Simulation summary

tetragonal Ti₂ZrGe (No. 86), non-spin-polarized by r2SCAN -> crystal density 5.89 g/cc, cohesive energy (E_coh) 5.20 eV per atom, Fermi-level density of states 1.058 per eV per atom
monoclinic LuSr₂SbO₆ (No. 14), non-spin-polarized by r2SCAN -> crystal density 6.87 g/cc, cohesive energy (E_coh) 5.70 eV per atom; vs expt.: LuSr2SbO6 (cubic, Fm-3m): density = 6.9 g/cm³
tetragonal VTaO₅ (No. 85) by r2SCAN -> crystal density 5.70 g/cc, formation energy ΔE_cp relative to the most competing phases 26 meV atom⁻¹, cohesive energy (E_coh) 6.64 eV per atom
Sn2Sb2Te4S (P-3m1) by r2SCAN+rVV10 -> crystal density 6.17 g/cc, formation energy ΔE_cp relative to the most competing phases 29 meV atom⁻¹, cohesive energy (E_coh) 3.07 eV per atom
luzonite-type In₀.₇₅Ga₀.₂₅As (No. 215) by r2SCAN+rVV10 -> crystal density 5.56 g/cc, formation energy ΔE_cp relative to the most competing phases 15 meV atom⁻¹, cohesive energy (E_coh) 3.27 eV per atom
triclinic MoZr₁₅Pb₁₆O₄₈ (No. 1) by r2SCAN -> crystal density 7.96 g/cc, formation energy ΔE_cp relative to the most competing phases 46 meV atom⁻¹, cohesive energy (E_coh) 6.05 eV per atom
hexagonal InPt (No. 191) by r2SCAN+rVV10 -> crystal density 12.70 g/cc, cohesive energy (E_coh) 4.96 eV per atom, Fermi-level density of states 0.232 per eV per atom
tetragonal In₂Hg₄MgTe₈ (No. 119) by r2SCAN+rVV10 -> crystal density 6.65 g/cc, formation energy ΔE_cp relative to the most competing phases 4 meV atom⁻¹, cohesive energy (E_coh) 2.38 eV per atom
rock-salt ScN by r2SCAN -> crystal density 4.30 g/cc, cohesive energy (E_coh) 6.58 eV per atom; vs expt.: density = 4.21 g/cm³ (cubic, theoretical density), cohesive energy = 6.7 eV per atom (rock-salt)
tetragonal Ni₈Si (No. 139) by r2SCAN -> crystal density 8.80 g/cc, formation energy ΔE_cp relative to the most competing phases 27 meV atom⁻¹, cohesive energy (E_coh) 4.80 eV per atom, Fermi-level density of states 0.81 per eV per atom
rhombohedral Al₂VTi₄CN₂ (No. 160) by r2SCAN -> crystal density 4.59 g/cc, formation energy ΔE_cp relative to the most competing phases 3 meV atom⁻¹, cohesive energy (E_coh) 5.97 eV per atom, Fermi-level density of states 0.45 per eV per atom
trigonal Li₂PoBr₆ (No. 162) by r2SCAN+rVV10 -> crystal density 4.62 g/cc, formation energy ΔE_cp relative to the most competing phases -27 meV atom⁻¹, cohesive energy (E_coh) 2.69 eV per atom
Pd8Ge2As (R-3c) by r2SCAN -> crystal density 10.77 g/cc, formation energy ΔE_cp relative to the most competing phases 26 meV atom⁻¹, cohesive energy (E_coh) 4.36 eV per atom, Fermi-level density of states 0.45 per eV per atom
hexagonal CoTiSi (No. 189) by r2SCAN -> crystal density 5.82 g/cc, formation energy ΔE_cp relative to the most competing phases 22 meV atom⁻¹, cohesive energy (E_coh) 5.42 eV per atom, Fermi-level density of states 0.38 per eV per atom
trigonal ScCu₂ErTe₄ (No. 156) by r2SCAN+rVV10 -> crystal density 6.68 g/cc, formation energy ΔE_cp relative to the most competing phases 36 meV atom⁻¹
hexagonal Zr₆ZnN₄ (No. 194) by r2SCAN -> crystal density 6.88 g/cc, formation energy ΔE_cp relative to the most competing phases 104 meV atom⁻¹, cohesive energy (E_coh) 6.40 eV per atom, Fermi-level density of states 0.59 per eV per atom